MgS (P42/mnm) by DFT (r2SCAN) => calculated min. direct gap 4.066 eV
rhombohedral PbCd₆Te₇ (R3m) by hybrid DFT (HSE06) => calculated min. direct gap 1.576 eV